Calculated properties

We ran rev-vdW-DF2 on CH3O on IrAl(110) with mixed Al/Ir termination (1.02 nm² cell) (remark: not checked against measurements) and found that its E_f/adsorbate (mean) at 1.0 per nm², gas references CH4, H2O and H2 is 0.32 eV, its E_f/adsorbate (mean) at 2.9 per nm², gas references CH4, H2O and H2 is 0.32 eV, its E_f/adsorbate (mean) at 3.9 per nm², gas references CH4, H2O and H2 is 0.37 eV and its E_f/adsorbate (mean) at 5.9 per nm², gas references CH4, H2O and H2 is 0.41 eV.
We ran r²SCAN on wurtzite GaN co-doped with Zn (4.17% of cation sites) and Zr (4.17% of cation sites) (stress-free, one quasi-random Ga44Zn2Zr2N48 cell, lowest unconstrained path found for polarization reversal in 48 formula units) (remark: not checked against measurements) and found that its activation barrier for ferroelectric switching is 109.8 meV per formula unit.
We ran r²SCAN+rVV10 on the reaction H2 → H* + H* on (0001) surface of ruthenium with all fcc hollow sites occupied by hydrogen atoms (1.01 nm² cell) (remark: this method missed its lab check on barriers) and found that its ETS − EIS, with the adsorbed state as initial state (IS) is 0.73 eV and its ETS relative to the separated reactants is 0.69 eV.
We ran ωB97X-D3(BJ) on gaseous SiCl4(PMe3) (name: tetrachloro(trimethylphosphine)silicon) and found that its q_Hirshfeld(Si) is 0.26 e, its lowest Hirshfeld partial charge on any Cl atom is -0.20 e, its highest net charge on an individual chlorine atom from Hirshfeld population analysis is -0.14 e and its Hirshfeld charge on the trimethylphosphine ligand is 0.35 e.
When an S atom (bonded to O and Al of the surface; accepting an H bond from O) of reacted atomic S (turned into HOS (with OH from the slab, on Al)) on amorphous Al2O3 with 7.2 OH per nm² (coverage 0.90 per nm²) is calculated with HSE06 ΔSCF on r²SCAN+rVV10 geometries (remark: not checked against measurements; one small patch, and a learned potential made the glass; the surface is metastable, as it has a lower form; other products may be lower; less sure, as electrons probably drifted into a level that the hole pulls down), the S 2p3/2 core-level shift with respect to S bound to 2 H atoms in gaseous H2S is -1.74 eV.
We ran PBEsol on HSE06 geometries on the Zr_{Si} defect in β-silicon nitride (P6_3/m) (charge -1, spin 1/2, about Cs symmetry) and found that its net unpaired spin on all nitrogen atoms combined is 0.29 electrons, its net unpaired spin on all silicon atoms combined is 0.28 electrons and its net unpaired spin on all zirconium atoms combined is 0.43 electrons.
We ran optB88-vdW//rev-vdW-DF2 on SiH2Cl* → SiHCl* + H* on Si-terminated TiSi(210) (b < c < a) (remark: not checked against measurements) and found that its ΔrE for separately adsorbed species is 0.12 eV.
When the (100) surface of Ga2O3 (C2/m) (β-gallia-type structure, axes b < c < a, β = 104°, 17.9 Å slab, relaxed in the 1×1 cell, cut between atomic planes 1.83 Å apart, with O outermost on both sides) is calculated with r²SCAN (remark: may be a surface state), the ionization potential (IP) of the highest occupied state is 7.31 eV.